First-principles data

When substitutional Y on the Ga site in ordered Ga0.125Al0.875N (Cm) (ordered alloy) is calculated with r2SCAN, the nearest-neighbor Y-N distance (charge state +1) is 2.14 angstrom, the magnitude of the Y displacement from its lattice site for defect charge +1 is 0.17 angstrom, the nearest-neighbor Y-N distance (charge state 0) is 2.17 angstrom and the magnitude of the Y displacement from its lattice site for defect charge 0 is 0.05 angstrom. When the etch step (*O)Si(CH3)3 + HF(g) + NH3(g) → *OH + NH3(g) + SiF(CH3)3(g) (HF breaking the last Si-O back bond, with NH3 as the proton's relay) on α-cristobalite SiO2(101) with 2.4 OSiMe3 and 2.4 OH per nm² (1.63 nm² cell) is calculated with r2SCAN+rVV10, the TS Bader partial charge on the reacting O atom is -1.65 e, the TS Bader partial charge on the reacting Si atom is 3.08 e, the TS Bader partial charge on the reacting F atom is -0.88 e and the TS Bader partial charge on the reacting N atom is -1.13 e. When the reaction Mo(cht)(CO)3 → C10H7MoO3* + H* (by C-H scission; Mo(cht)(CO)3 = tricarbonyl(cycloheptatriene)molybdenum) on bare Pt(111) (1.07 nm² cell, gas at 10 Pa) is calculated with transition-state theory on rev-vdW-DF2//r2SCAN+rVV10 (remark: this method missed its lab check on sticking probabilities; a lower, reacted state exists; crowded by its periodic images; its electronic state is in doubt; the adsorbed molecule has a nearly broken bond), the activation energy of the reaction from the adsorbed state, from the local Arrhenius slope at 250 °C is 1.05 eV and the decadic logarithm of the rate coefficient in s⁻¹ for reaction out of the adsorbed state at 250 °C is 3.9. When the reaction [C6H5S]* + Hf(NMe2)4 → NMe2* + [C6H5S]Hf(NMe2)3 (Hf(NMe2)4 = tetrakis(dimethylamido)hafnium) at a full inhibitor layer of benzenethiol (bound by PhSH + OH* → C6H5S* + H2O; 4.2 per nm²) on amorphous HfO2 surface with an OH density of 6.7 nm⁻² (1.19 nm² supercell) is calculated with r2SCAN+rVV10 (remark: not checked against measurements; one patch of a glass that a learned potential made), the final-state energy with products adsorbed, relative to reactants at infinite separation is -0.67 eV and the reaction energy from the separated reactants to the separated products is 0.06 eV.